{"formula": "Zr4C3As", "sg": "P63/mmc, no. 194", "xc": "r2SCAN meta-GGA", "reflectivity for light of wavelength 450 nm [%]": 42, "reflectivity for light of wavelength 550 nm [%]": 41, "reflectivity for light of wavelength 633 nm [%]": 39, "reflectivity for light of wavelength 650 nm [%]": 39}
{"formula": "Sr3Al4Ge2", "sg": "P-62m", "xc": "r2SCAN meta-GGA", "reflectivity for light of wavelength 450 nm [%]": 55, "reflectivity for light of wavelength 550 nm [%]": 58, "reflectivity for light of wavelength 633 nm [%]": 57, "reflectivity for light of wavelength 650 nm [%]": 56}